Relaxed structures from a DFT study of these cases:
- a Si vacancy with 2 N in place of 2 C beside it near the interface of SiO2 on the polar faces of 4H-SiC
- a Si vacancy near the interface of SiO2 on the polar faces of 4H-SiC

They can include metastable forms and reference structures, such as a clean host or a free molecule. Learned potentials proposed many of the starting structures, and made any amorphous part.

A periodic cell (C89H8N2O63Si119), relaxed in HSE06:
281
Lattice="11.0972 0 0 -0.4268 11.089 0 -0.8096 0.6209 25.9901" pbc="T T T"
C 4.057 4.634 0.517
C 3.165 7.625 0.641
C 7.962 1.048 0.746
C 4.933 1.633 0.662
C 0.968 5.301 0.736
C 6.152 6.864 0.717
C 8.27 9.032 0.715
C 10.849 0.114 0.782
C 1.885 2.382 0.774
C 10.012 3.052 0.805
C 7.029 3.891 0.794
C 9.182 6.069 0.818
C 0.181 8.291 0.82
C 5.304 9.817 0.796
C 2.316 10.561 0.775
Si 3.626 2.897 1.246
Si 2.75 5.852 1.185
Si 5.733 5.13 1.308
Si 4.873 8.086 1.346
Si 7.032 10.327 1.287
Si 1.458 0.663 1.395
Si 6.595 2.176 1.365
Si 0.605 3.579 1.398
Si 8.735 4.32 1.403
Si -0.228 6.585 1.448
Si 7.851 7.323 1.362
Si 1.894 8.82 1.359
Si 9.979 9.5 1.39
Si 4.033 11.042 1.377
Si 9.631 1.365 1.512
C 2.752 5.843 3.136
C 6.593 2.151 3.248
C 3.621 2.897 3.171
C 5.725 5.113 3.208
C 7.873 7.32 3.244
C 4.877 8.073 3.229
C 1.906 8.806 3.246
C 7.032 10.312 3.204
C 1.468 0.668 3.271
C 9.601 1.387 3.344
C 0.618 3.609 3.272
C 8.734 4.357 3.273
C -0.223 6.572 3.299
C 9.997 9.521 3.269
C 4.034 11.034 3.255
Si 2.341 4.124 3.826
Si 4.449 6.345 3.838
Si 6.588 8.571 3.849
Si 6.17 0.429 3.872
Si 3.185 1.178 3.866
Si 0.21 1.895 3.928
Si 8.297 2.633 3.898
Si 5.309 3.388 3.852
Si 10.444 4.844 3.899
Si 7.436 5.595 3.862
Si 1.496 7.072 3.857
Si 9.579 7.804 3.896
Si 3.609 9.305 3.881
Si 0.616 10.027 3.886
Si 8.723 10.75 3.909
C 5.313 3.382 5.75
C 2.345 4.123 5.732
C 4.457 6.349 5.745
C 1.494 7.072 5.747
C 6.169 0.417 5.76
C 3.186 1.17 5.767
C 0.201 1.896 5.799
C 8.296 2.632 5.775
C 10.444 4.849 5.774
C 7.442 5.595 5.751
C 9.583 7.806 5.776
C 6.588 8.565 5.751
C 3.613 9.299 5.779
C 0.618 10.03 5.776
C 8.72 10.754 5.786
Si 1.481 0.668 6.405
Si 9.578 1.395 6.387
Si 6.586 2.137 6.381
Si 3.613 2.892 6.389
Si 0.642 3.628 6.381
Si 8.729 4.361 6.375
Si 5.731 5.112 6.368
Si 2.762 5.841 6.379
Si -0.214 6.578 6.372
Si 7.863 7.324 6.369
Si 4.892 8.068 6.411
Si 1.904 8.799 6.386
Si 10.008 9.531 6.401
Si 7.011 10.278 6.405
Si 4.039 11.025 6.401
C 5.729 5.113 8.248
C -0.207 6.582 8.246
C 7.862 7.329 8.242
C 1.48 0.671 8.293
C 9.578 1.392 8.255
C 6.582 2.125 8.26
C 3.615 2.888 8.284
C 0.648 3.629 8.255
C 8.734 4.358 8.25
C 2.761 5.838 8.264
C 4.907 8.069 8.347
C 1.903 8.803 8.265
C 10.007 9.535 8.283
C 7.009 10.282 8.294
C 4.037 11.021 8.296
Si 10.044 3.106 8.846
Si 6.996 3.854 8.836
Si 9.17 6.115 8.827
Si 7.878 0.92 8.919
Si 4.884 1.657 8.943
Si 1.912 2.404 8.921
Si 4.035 4.614 8.909
Si 1.059 5.346 8.908
Si 6.188 6.808 8.93
Si 3.177 7.565 8.904
Si 0.198 8.303 8.899
Si 8.287 9.044 8.893
Si 2.333 10.521 8.909
Si -0.665 11.267 8.903
Si 5.314 9.812 8.974
C 10.059 3.091 10.704
C 6.993 3.83 10.683
C 9.179 6.121 10.672
N 6.338 6.652 10.683
C 2.969 7.51 10.742
N 5.354 10.021 10.736
C 7.893 0.921 10.825
C 1.915 2.414 10.824
C 4.062 4.633 10.811
C 1.053 5.33 10.815
C 0.169 8.306 10.787
C 8.23 9.028 10.781
C 2.354 10.523 10.795
C -0.668 11.269 10.79
C 4.877 1.668 10.867
Si 8.74 4.352 11.084
Si 1.481 0.675 11.397
Si 9.592 1.428 11.447
Si 6.614 2.16 11.44
Si 5.804 5.108 11.352
Si -0.249 6.559 11.388
Si 7.851 7.267 11.355
Si 1.879 8.823 11.43
Si 9.975 9.541 11.378
Si 6.97 10.287 11.409
Si 4.056 10.998 11.447
Si 3.611 2.917 11.491
Si 0.603 3.617 11.452
Si 2.768 5.829 11.46
C 8.738 4.34 12.807
C 5.819 5.103 13.235
C 9.995 9.559 13.24
C 1.47 0.678 13.251
C -0.288 6.532 13.286
C 7.872 7.268 13.253
C 1.866 8.804 13.3
C 6.991 10.276 13.3
C 9.58 1.455 13.42
C 6.622 2.179 13.367
C 3.58 2.928 13.45
C 0.56 3.626 13.404
C 2.779 5.857 13.352
C 4.023 10.978 13.371
Si 10.191 4.795 13.836
Si 7.635 5.438 13.781
Si 9.584 7.813 13.814
C 4.903 8.071 13.753
Si 3.158 1.148 13.934
Si 8.354 2.884 13.863
Si 5.351 3.418 13.932
Si 4.539 6.277 13.932
Si 1.416 7.072 13.89
Si 0.595 10.05 13.871
Si 8.714 10.778 13.902
Si 6.16 0.435 13.956
Si 0.222 1.874 13.986
Si 2.241 4.196 14.037
Si 6.675 8.537 13.989
Si 3.515 9.252 14.081
C 8.715 4.41 15.123
H 1.265 7.131 15.339
O 9.56 7.947 15.445
O 0.63 10.22 15.514
O 8.743 10.525 15.533
O 6.056 0.454 15.573
O 2.955 1.003 15.563
O 0.44 1.665 15.646
O 5.526 3.602 15.564
O 4.76 6.091 15.558
O 7.042 8.571 15.608
O 1.987 4.481 15.653
O 3.226 9.013 15.701
Si 8.535 9.017 16.118
Si 1.53 0.536 16.203
H 8.696 4.452 16.208
Si 5.176 4.858 16.52
Si 6.211 0.77 17.136
H 10.399 1.778 17.079
Si 2.402 5.12 17.092
O 2.455 6.735 17.09
Si 3.041 8.251 17.134
O 7.449 1.786 17.32
O 3.868 4.516 17.403
O 6.261 5.234 17.648
O 4.884 1.498 17.732
O 8.81 8.957 17.683
O 4.516 8.21 17.78
O 1.24 11.472 17.802
O 10.017 1.556 17.937
O 6.049 10.43 17.857
O 2.034 9.052 18.114
O 1.505 4.584 18.326
Si 8.607 2.165 18.38
O 8.715 3.786 18.509
Si 5.571 9.083 18.62
O 8.948 6.489 18.703
Si 8.401 8.002 18.917
Si 1.466 10.317 18.947
O 6.789 8.091 18.99
Si 4.542 2.222 19.145
Si 5.869 5.034 19.248
O 2.978 2.597 19.291
O 5.461 3.491 19.45
Si 8.691 5.083 19.48
Si 1.878 3.711 19.654
H 4.826 5.951 19.698
O 0.054 10.058 19.673
O 8.179 1.465 19.775
O 4.869 9.548 19.986
O 7.215 5.24 20.122
O 0.519 3.014 20.19
O 2.513 10.655 20.157
O 4.964 1.151 20.265
O 9.038 8.607 20.257
O 9.778 4.862 20.645
Si 4.062 10.758 20.662
Si 10.078 9.7 20.825
O 2.429 4.66 20.875
Si 8.666 1.174 21.281
Si -0.522 3.607 21.292
O 9.231 10.982 21.328
O 9.533 2.471 21.736
O 1.056 6.701 21.769
O -0.249 9.012 22.073
O 7.339 0.952 22.203
Si 1.653 5.248 22.178
O 4.52 10.682 22.214
O 0.409 4.223 22.487
Si 0.194 7.637 22.768
Si 5.621 11.532 23.064
O 9.974 6.791 23.227
O 2.534 5.493 23.514
O 5.216 1.566 23.843
O 8.832 4.463 24.131
O 1.145 7.926 24.052
O 4.12 3.701 24.248
O 9.753 2.032 24.341
O 5.072 5.997 24.329
O 3.931 8.188 24.291
O 6.671 8.251 24.308
O 6.168 10.656 24.293
O 2.624 1.587 24.389
O 2.38 10.121 24.355
O 8.71 10.378 24.363
O -0.002 11.252 24.357
Si 9.592 5.878 24.496
Si 3.677 5.175 24.62
Si 4.078 2.204 24.767
Si 5.313 7.518 24.841
Si 2.436 8.567 24.782
Si 7.311 9.678 24.851
Si 1.497 11.326 24.925
Si 9.63 11.631 24.911
Si 8.795 3.123 25.072
O -0.098 5.671 25.315
O 7.443 2.146 25.361
O 8.553 6.764 25.376
H 0.995 3.01 25.67
H 6.248 4.5 25.69
H -0.645 8.868 25.716
H 4.465 10.449 25.694

A periodic cell (C89H8N2O63Si119, charge -1, net moment 1 μB), relaxed in HSE06:
281
Lattice="11.0972 0 0 -0.4268 11.089 0 -0.8096 0.6209 25.9901" pbc="T T T"
C 4.057 4.634 0.516
C 3.165 7.625 0.641
C 7.962 1.048 0.746
C 4.934 1.632 0.661
C 0.968 5.301 0.737
C 6.152 6.863 0.716
C 8.27 9.033 0.714
C 10.85 0.114 0.782
C 1.886 2.382 0.774
C 10.013 3.052 0.805
C 7.03 3.892 0.793
C 9.182 6.069 0.818
C 0.182 8.291 0.819
C 5.304 9.817 0.795
C 2.317 10.562 0.776
Si 3.627 2.897 1.249
Si 2.751 5.852 1.188
Si 5.733 5.13 1.31
Si 4.874 8.087 1.348
Si 7.032 10.327 1.29
Si 1.459 0.663 1.398
Si 6.596 2.176 1.367
Si 0.606 3.579 1.401
Si 8.736 4.321 1.406
Si 7.851 7.323 1.363
Si 1.894 8.82 1.362
Si 9.979 9.5 1.392
Si 4.034 11.042 1.379
Si 9.632 1.366 1.514
Si -0.228 6.585 1.45
C 2.753 5.843 3.135
C 6.594 2.151 3.247
C 3.622 2.897 3.17
C 5.726 5.113 3.206
C 7.874 7.32 3.243
C 4.878 8.073 3.227
C 1.907 8.806 3.245
C 7.033 10.312 3.203
C 1.469 0.669 3.271
C 9.602 1.388 3.344
C 0.619 3.609 3.272
C 8.736 4.357 3.272
C -0.222 6.572 3.298
C 9.998 9.521 3.268
C 4.035 11.034 3.254
Si 2.342 4.124 3.83
Si 4.45 6.345 3.841
Si 6.171 0.429 3.875
Si 3.186 1.178 3.87
Si 0.211 1.895 3.932
Si 8.298 2.633 3.902
Si 5.31 3.388 3.856
Si 10.446 4.844 3.903
Si 7.437 5.595 3.866
Si 1.497 7.072 3.861
Si 9.581 7.804 3.899
Si 6.589 8.571 3.852
Si 3.611 9.305 3.885
Si 0.617 10.027 3.89
Si 8.725 10.75 3.912
C 5.314 3.381 5.748
C 2.346 4.123 5.731
C 7.443 5.595 5.749
C 4.458 6.35 5.743
C 1.496 7.073 5.747
C 6.59 8.565 5.748
C 6.17 0.417 5.759
C 3.187 1.171 5.765
C 0.203 1.897 5.799
C 8.298 2.632 5.775
C 10.445 4.849 5.773
C 9.585 7.806 5.775
C 3.615 9.3 5.777
C 0.62 10.031 5.775
C 8.723 10.754 5.785
Si 1.483 0.668 6.412
Si 9.58 1.395 6.393
Si 6.587 2.137 6.387
Si 3.615 2.893 6.395
Si 0.643 3.629 6.387
Si 8.73 4.361 6.381
Si 5.732 5.112 6.372
Si 2.764 5.841 6.385
Si -0.212 6.578 6.379
Si 7.866 7.325 6.373
Si 4.894 8.069 6.418
Si 1.906 8.8 6.393
Si 10.01 9.531 6.407
Si 7.014 10.279 6.409
Si 4.04 11.025 6.406
C 8.736 4.358 8.249
C 5.73 5.112 8.245
C -0.204 6.583 8.246
C 7.865 7.33 8.238
C 1.482 0.671 8.293
C 9.58 1.393 8.255
C 6.584 2.125 8.26
C 3.617 2.889 8.285
C 0.65 3.63 8.255
C 2.764 5.838 8.263
C 4.91 8.069 8.344
C 1.905 8.803 8.264
C 10.009 9.535 8.283
C 7.013 10.283 8.289
C 4.037 11.022 8.292
Si 6.996 3.855 8.844
Si 9.172 6.116 8.833
Si 7.88 0.919 8.926
Si 1.914 2.404 8.929
Si 10.046 3.106 8.852
Si 4.037 4.616 8.918
Si 1.062 5.348 8.917
Si 6.192 6.806 8.934
Si 3.18 7.565 8.914
Si 0.201 8.303 8.907
Si 8.287 9.044 8.9
Si 2.336 10.519 8.916
Si -0.663 11.267 8.91
Si 4.885 1.656 8.951
Si 5.317 9.816 8.976
C 10.061 3.091 10.705
C 6.993 3.831 10.685
C 9.181 6.122 10.672
N 6.354 6.639 10.668
C 2.97 7.511 10.74
N 5.361 10.043 10.718
C 7.897 0.92 10.825
C 1.917 2.414 10.826
C 4.064 4.637 10.814
C 1.057 5.329 10.816
C 0.17 8.307 10.788
C 8.228 9.028 10.781
C 2.357 10.52 10.796
C -0.666 11.269 10.791
C 4.877 1.668 10.867
Si 8.74 4.354 11.087
Si 1.486 0.671 11.404
Si 6.615 2.16 11.445
Si 5.804 5.115 11.368
Si -0.247 6.559 11.394
Si 7.847 7.268 11.367
Si 1.887 8.815 11.443
Si 9.975 9.538 11.385
Si 6.966 10.284 11.421
Si 9.593 1.428 11.453
Si 3.614 2.92 11.498
Si 0.606 3.619 11.458
Si 2.775 5.84 11.475
Si 4.06 10.992 11.459
C 8.742 4.339 12.808
C 5.82 5.106 13.246
C 9.995 9.559 13.241
C 1.472 0.675 13.255
C -0.289 6.533 13.286
C 7.87 7.267 13.255
C 1.867 8.801 13.303
C 6.991 10.28 13.303
C 9.583 1.454 13.42
C 6.623 2.181 13.365
C 3.582 2.928 13.45
C 0.565 3.626 13.406
C 2.78 5.86 13.357
C 4.026 10.977 13.371
C 4.899 8.072 13.627
Si 10.193 4.796 13.835
Si 7.633 5.442 13.776
Si 9.574 7.81 13.812
Si 6.16 0.431 13.949
Si 3.169 1.14 13.934
Si 8.354 2.883 13.86
Si 5.354 3.426 13.931
Si 4.559 6.355 13.927
Si 1.42 7.073 13.888
Si 0.602 10.039 13.873
Si 8.706 10.774 13.899
Si 0.225 1.873 13.986
Si 2.25 4.205 14.035
Si 6.592 8.517 13.966
Si 3.574 9.19 14.057
C 8.718 4.409 15.12
H 1.257 7.121 15.337
O 9.562 7.948 15.443
O 0.619 10.223 15.517
O 8.744 10.529 15.532
O 6.058 0.468 15.57
O 2.954 1.011 15.566
O 0.437 1.665 15.649
O 5.528 3.572 15.57
O 4.733 6.05 15.559
O 7.038 8.572 15.592
O 1.993 4.471 15.658
O 3.183 9.031 15.697
Si 8.519 9.014 16.097
Si 1.531 0.534 16.196
H 8.699 4.45 16.205
Si 5.168 4.836 16.51
Si 6.207 0.779 17.128
H 10.394 1.754 17.063
Si 2.413 5.118 17.087
O 2.46 6.73 17.101
Si 3.034 8.256 17.109
O 7.444 1.795 17.326
O 3.87 4.494 17.419
O 6.258 5.208 17.645
O 4.883 1.506 17.737
O 8.803 8.96 17.669
O 4.507 8.221 17.771
O 1.243 11.468 17.8
O 10.019 1.561 17.933
O 6.044 10.443 17.863
O 2.029 9.037 18.124
O 1.507 4.585 18.326
Si 8.61 2.168 18.374
O 8.72 3.788 18.518
Si 5.565 9.086 18.605
O 8.944 6.494 18.706
Si 8.394 8.01 18.9
Si 1.468 10.31 18.936
O 6.783 8.095 18.983
Si 4.537 2.224 19.148
Si 5.859 5.032 19.238
O 2.971 2.588 19.306
O 5.448 3.493 19.478
Si 8.681 5.09 19.479
Si 1.875 3.712 19.648
H 4.823 5.958 19.686
O 0.056 10.064 19.675
O 8.185 1.469 19.774
O 4.875 9.546 19.984
O 7.204 5.242 20.119
O 0.511 3.023 20.19
O 9.032 8.616 20.245
O 2.512 10.65 20.155
O 4.962 1.149 20.268
O 9.764 4.87 20.655
Si 4.062 10.753 20.653
Si 10.074 9.702 20.814
O 2.425 4.657 20.879
Si 8.668 1.177 21.278
Si -0.53 3.615 21.289
O 9.231 10.983 21.331
O 9.531 2.474 21.741
O 1.056 6.702 21.771
O -0.259 9.01 22.068
O 7.34 0.953 22.202
Si 1.65 5.247 22.176
O 4.52 10.679 22.21
O 0.401 4.228 22.489
Si 0.191 7.639 22.764
Si 5.619 11.53 23.056
O 9.973 6.792 23.228
O 2.53 5.49 23.516
O 5.215 1.563 23.842
O 1.142 7.931 24.049
O 8.833 4.462 24.133
O 4.123 3.701 24.248
O 9.755 2.033 24.343
O 5.069 5.998 24.328
O 3.929 8.187 24.29
O 6.669 8.251 24.308
O 6.167 10.656 24.288
O 2.624 1.587 24.389
O 2.38 10.122 24.357
O 8.71 10.379 24.364
O -0.002 11.252 24.357
Si 9.593 5.878 24.496
Si 3.675 5.174 24.62
Si 4.08 2.203 24.767
Si 5.311 7.518 24.842
Si 2.435 8.567 24.783
Si 7.309 9.68 24.85
Si 1.498 11.327 24.927
Si 9.631 11.631 24.912
Si 8.796 3.123 25.074
O -0.097 5.673 25.315
O 7.444 2.146 25.36
O 8.553 6.764 25.375
H 0.995 3.011 25.67
H 6.25 4.5 25.689
H -0.644 8.868 25.715
H 4.466 10.45 25.693

A periodic cell (C89H8N2O63Si119, charge -2), relaxed in HSE06:
281
Lattice="11.0972 0 0 -0.4268 11.089 0 -0.8096 0.6209 25.9901" pbc="T T T"
C 4.057 4.634 0.516
C 3.165 7.625 0.641
C 7.962 1.048 0.746
C 4.935 1.632 0.66
C 0.968 5.3 0.737
C 6.152 6.863 0.716
C 8.269 9.033 0.713
C 10.849 0.114 0.782
C 1.886 2.382 0.773
C 10.013 3.053 0.804
C 7.03 3.891 0.792
C 9.182 6.069 0.817
C 0.181 8.291 0.818
C 5.304 9.817 0.793
C 2.317 10.562 0.775
Si 2.75 5.852 1.193
Si 3.627 2.896 1.253
Si 5.733 5.129 1.314
Si 7.032 10.327 1.294
Si 1.459 0.663 1.401
Si 6.596 2.176 1.371
Si 0.606 3.579 1.405
Si 8.735 4.321 1.409
Si 7.851 7.323 1.366
Si 4.873 8.087 1.352
Si 1.893 8.819 1.366
Si 9.979 9.5 1.395
Si 4.034 11.042 1.382
Si 9.631 1.366 1.517
Si -0.228 6.585 1.454
C 2.752 5.843 3.134
C 6.593 2.151 3.247
C 3.622 2.897 3.169
C 5.726 5.113 3.205
C 7.874 7.32 3.241
C 4.877 8.073 3.226
C 1.907 8.806 3.244
C 7.033 10.313 3.202
C 1.468 0.669 3.27
C 9.601 1.388 3.343
C 0.619 3.609 3.271
C 8.735 4.357 3.272
C -0.222 6.572 3.297
C 9.997 9.521 3.267
C 4.035 11.034 3.253
Si 2.342 4.124 3.836
Si 4.45 6.345 3.847
Si 6.17 0.429 3.88
Si 3.186 1.177 3.875
Si 0.211 1.895 3.937
Si 8.298 2.633 3.907
Si 5.309 3.388 3.861
Si 10.446 4.844 3.908
Si 7.437 5.595 3.87
Si 1.497 7.072 3.868
Si 9.581 7.803 3.905
Si 6.59 8.571 3.856
Si 3.61 9.304 3.891
Si 0.617 10.026 3.896
Si 8.724 10.75 3.916
C 5.314 3.381 5.748
C 2.346 4.123 5.729
C 7.443 5.595 5.749
C 4.458 6.35 5.74
C 1.497 7.073 5.747
C 6.59 8.565 5.744
C 6.169 0.416 5.759
C 3.186 1.17 5.765
C 0.202 1.897 5.799
C 8.297 2.632 5.775
C 10.445 4.85 5.774
C 9.586 7.806 5.775
C 3.615 9.299 5.775
C 0.619 10.03 5.773
C 8.722 10.753 5.785
Si 1.482 0.666 6.418
Si 9.579 1.395 6.399
Si 6.585 2.137 6.393
Si 3.613 2.892 6.401
Si 0.644 3.63 6.395
Si 8.73 4.362 6.387
Si 5.73 5.114 6.378
Si 2.766 5.842 6.398
Si -0.209 6.579 6.389
Si 7.865 7.327 6.379
Si 4.893 8.068 6.429
Si 1.908 8.799 6.406
Si 10.011 9.53 6.415
Si 7.012 10.276 6.414
Si 4.038 11.022 6.412
C 5.73 5.112 8.244
C -0.202 6.584 8.249
C 7.864 7.33 8.239
C 1.479 0.671 8.293
C 9.577 1.392 8.256
C 6.582 2.125 8.261
C 3.615 2.886 8.284
C 0.648 3.631 8.257
C 8.734 4.359 8.25
C 2.767 5.836 8.26
C 4.905 8.066 8.332
C 1.907 8.806 8.261
C 10.008 9.534 8.285
C 7.01 10.281 8.29
C 4.036 11.02 8.292
Si 6.993 3.857 8.847
Si 9.174 6.119 8.838
Si 7.876 0.916 8.93
Si 1.911 2.404 8.932
Si 10.046 3.107 8.856
Si 4.032 4.62 8.921
Si 1.071 5.353 8.933
Si 6.183 6.813 8.937
Si 0.211 8.304 8.923
Si 8.286 9.044 8.904
Si 2.333 10.513 8.921
Si -0.665 11.264 8.913
Si 4.881 1.653 8.954
Si 3.17 7.562 8.982
Si 5.31 9.802 8.979
C 10.052 3.086 10.705
C 6.988 3.832 10.686
C 9.181 6.122 10.675
N 6.363 6.635 10.667
C 3.024 7.528 10.746
N 5.364 10.05 10.716
C 7.893 0.919 10.826
C 1.91 2.41 10.825
C 4.055 4.637 10.81
C 1.048 5.312 10.824
C 0.152 8.317 10.795
C 8.219 9.03 10.784
C 2.347 10.515 10.794
C -0.672 11.268 10.792
C 4.871 1.665 10.866
Si 8.736 4.355 11.086
Si 1.486 0.663 11.399
Si 9.589 1.426 11.449
Si 6.609 2.159 11.44
Si 5.791 5.121 11.364
Si 2.777 5.905 11.435
Si -0.24 6.561 11.388
Si 7.846 7.267 11.369
Si 1.923 8.761 11.406
Si 9.97 9.534 11.383
Si 6.96 10.282 11.423
Si 3.608 2.927 11.489
Si 0.601 3.619 11.455
Si 4.05 10.98 11.451
C 8.74 4.34 12.807
C 5.818 5.109 13.246
C 9.993 9.561 13.242
C 1.471 0.674 13.253
C 2.781 5.864 13.344
C -0.286 6.532 13.286
C 7.874 7.268 13.263
C 1.872 8.797 13.291
C 6.994 10.28 13.31
C 9.583 1.455 13.419
C 6.621 2.18 13.362
C 3.58 2.928 13.444
C 0.563 3.624 13.407
C 4.025 10.976 13.368
C 4.914 8.077 13.674
Si 10.195 4.798 13.829
Si 7.631 5.444 13.773
Si 9.581 7.809 13.81
Si 6.157 0.43 13.94
Si 3.168 1.141 13.924
Si 8.353 2.884 13.855
Si 5.35 3.427 13.921
Si 4.552 6.361 13.921
Si 1.429 7.074 13.878
Si 0.61 10.03 13.858
Si 8.709 10.776 13.898
Si 0.226 1.873 13.981
Si 2.253 4.215 14.017
Si 6.596 8.517 13.983
Si 3.575 9.185 14.048
C 8.717 4.408 15.117
H 1.258 7.118 15.329
O 9.581 7.953 15.446
O 0.621 10.217 15.508
O 8.757 10.539 15.537
O 6.055 0.474 15.567
O 2.955 1.014 15.561
O 5.526 3.559 15.567
O 4.713 6.032 15.56
O 7.061 8.577 15.611
O 0.432 1.659 15.651
O 2.001 4.465 15.652
O 3.17 9.042 15.702
Si 8.542 9.021 16.095
Si 1.532 0.527 16.181
H 8.699 4.448 16.202
Si 5.163 4.823 16.501
H 10.396 1.74 17.05
Si 6.203 0.785 17.119
Si 2.42 5.114 17.075
O 2.465 6.726 17.111
Si 3.032 8.254 17.099
O 7.439 1.802 17.329
O 3.872 4.483 17.428
O 6.257 5.196 17.638
O 4.881 1.512 17.738
O 8.828 8.969 17.673
O 4.506 8.224 17.77
O 1.245 11.46 17.791
O 10.02 1.567 17.925
O 6.042 10.454 17.864
O 2.029 9.024 18.132
O 1.51 4.582 18.319
Si 8.612 2.17 18.367
O 8.722 3.789 18.523
Si 5.567 9.09 18.593
O 8.947 6.497 18.707
Si 8.401 8.017 18.892
Si 1.471 10.307 18.927
O 6.79 8.104 18.973
Si 4.535 2.227 19.147
Si 5.854 5.032 19.227
O 2.968 2.585 19.316
O 5.443 3.496 19.489
Si 8.677 5.094 19.477
Si 1.873 3.715 19.641
H 4.822 5.963 19.675
O 0.061 10.068 19.679
O 8.192 1.469 19.771
O 4.883 9.547 19.98
O 7.198 5.247 20.113
O 2.516 10.65 20.149
O 0.507 3.03 20.186
O 9.033 8.616 20.247
O 4.963 1.151 20.268
Si 4.066 10.753 20.645
O 9.756 4.874 20.659
Si 10.077 9.702 20.812
O 2.422 4.659 20.876
Si 8.669 1.177 21.274
Si -0.533 3.619 21.286
O 9.233 10.984 21.333
O 9.532 2.474 21.74
O 1.055 6.703 21.771
O -0.259 9.01 22.07
O 7.34 0.956 22.198
Si 1.649 5.247 22.175
O 4.521 10.678 22.205
O 0.399 4.229 22.486
Si 0.19 7.64 22.766
Si 5.619 11.531 23.051
O 9.973 6.791 23.228
O 2.53 5.487 23.514
O 5.214 1.564 23.837
O 1.143 7.93 24.048
O 8.835 4.461 24.13
O 4.122 3.7 24.246
O 9.755 2.032 24.342
O 5.067 5.999 24.324
O 3.928 8.188 24.29
O 6.666 8.253 24.307
O 6.169 10.657 24.282
O 2.625 1.585 24.388
O 2.377 10.121 24.355
O 8.709 10.38 24.363
O -0.002 11.254 24.357
Si 9.593 5.877 24.498
Si 3.674 5.173 24.623
Si 4.081 2.203 24.769
Si 5.309 7.518 24.845
Si 2.434 8.567 24.787
Si 7.308 9.681 24.852
Si 1.497 11.326 24.93
Si 9.63 11.631 24.915
Si 8.796 3.122 25.076
O -0.096 5.675 25.313
O 7.444 2.148 25.358
O 8.549 6.76 25.373
H 0.994 3.011 25.67
H 6.25 4.5 25.689
H -0.645 8.868 25.714
H 4.466 10.451 25.691
